First-principles data

According to DFT-r2SCAN, AuCu3Pd2 (P4/mmm) has a 4d-projected local density of states at the Fermi level per eV per palladium atom of 0.20, a 3d-projected local density of states at the Fermi level per eV per copper atom of 0.12 and a 5d-projected local density of states at the Fermi level per eV per gold atom of 0.054.
At the DFT-r2SCAN level, Ga6Cu6Sr (Immm) shows a 4d-projected local density of states at the Fermi level per eV per strontium atom of 0.58, a 3d-projected local density of states at the Fermi level per eV per copper atom of 0.11, a 4s-projected local density of states at the Fermi level per eV per gallium atom of 0.053 and a 4p-projected local density of states at the Fermi level per eV per gallium atom of 0.30.
According to DFT-r2SCAN, Mg2Ag3Ga (P2/m) has a 4d-projected local density of states at the Fermi level per eV per silver atom of 0.038, a 4s-projected local density of states at the Fermi level per eV per gallium atom of 0.14 and a 4p-projected local density of states at the Fermi level per eV per gallium atom of 0.44.
At the DFT-r2SCAN level, LaPtAuSn2 (P21/m) shows a 5d-projected local density of states at the Fermi level per eV per lanthanum atom of 0.52, a 4f-projected local density of states at the Fermi level per eV per lanthanum atom of 0.11, a 5d-projected local density of states at the Fermi level per eV per platinum atom of 0.16, a 5d-projected local density of states at the Fermi level per eV per gold atom of 0.077, a 5s-projected local density of states at the Fermi level per eV per tin atom of 0.039 and a 5p-projected local density of states at the Fermi level per eV per tin atom of 0.30.
At the DFT-r2SCAN level, Ti6P2O (C2/m) shows a 3d-projected local density of states at the Fermi level per eV per titanium atom of 0.78, a 3p-projected local density of states at the Fermi level per eV per phosphorus atom of 0.040 and a 2p-projected local density of states at the Fermi level per eV per oxygen atom of 0.048.
According to DFT-r2SCAN, SnMnMo2N (P4/mmm) has a 4d-projected local density of states at the Fermi level per eV per molybdenum atom of 0.86, a 3d-projected local density of states at the Fermi level per eV per manganese atom of 0.46, a 5s-projected local density of states at the Fermi level per eV per tin atom of 0.036, a 5p-projected local density of states at the Fermi level per eV per tin atom of 0.13 and a 2p-projected local density of states at the Fermi level per eV per nitrogen atom of 0.065.
According to DFT-r2SCAN, L12 Al3Y (Pm-3m) has a 4d-projected local density of states at the Fermi level per eV per yttrium atom of 0.43 and a 3p-projected local density of states at the Fermi level per eV per aluminum atom of 0.18.
At the DFT-r2SCAN level, Sr2Ni15Zn2 (R-3m) shows a 4d-projected local density of states at the Fermi level per eV per strontium atom of 0.22, a 3d-projected local density of states at the Fermi level per eV per nickel atom of 1.09 and a 3d-projected local density of states at the Fermi level per eV per zinc atom of 0.013.
At the DFT-r2SCAN level, FeIr4Al5 (P4/mmm) shows a 3d-projected local density of states at the Fermi level per eV per iron atom of 0.55, a 5d-projected local density of states at the Fermi level per eV per iridium atom of 0.11 and a 3p-projected local density of states at the Fermi level per eV per aluminum atom of 0.061.
At the DFT-r2SCAN level, AlZn17Sc (R3m) shows a 3d-projected local density of states at the Fermi level per eV per scandium atom of 0.62, a 3d-projected local density of states at the Fermi level per eV per zinc atom of 0.006 and a 3p-projected local density of states at the Fermi level per eV per aluminum atom of 0.35.
At the DFT-r2SCAN level, Fe2Si (P-3m1) shows a 3d-projected local density of states at the Fermi level per eV per iron atom of 0.35 and a 3p-projected local density of states at the Fermi level per eV per silicon atom of 0.053.
According to DFT-r2SCAN, AuCu2SiSe4 (I-42m) has a 3d-projected local density of states at the Fermi level per eV per copper atom of 0.81, a 5d-projected local density of states at the Fermi level per eV per gold atom of 0.73, a 3p-projected local density of states at the Fermi level per eV per silicon atom of 0.064 and a 4p-projected local density of states at the Fermi level per eV per selenium atom of 0.88.